[hybrid DFT (HSE06)] Zr4Cr3N7 in C2/m, -3% uniaxial strain along [100]: largest spin moment on one atom = 3.310 μB
[HSE06@PBE] Sb3GaSe4Te2, sheet, +1% biaxial strain in its plane: computed band gap = 0.85 eV